rhombohedral SrPdBr6 (R-3, no. 148) | PBEsol | hole mass (harmonic mean over directions): 3.467 m_e | shear modulus (Hill average): 7.88 GPa | Young's modulus (Hill average): 21.54 GPa | elastic constant C11: 38.90 GPa | elastic constant C12: 20.09 GPa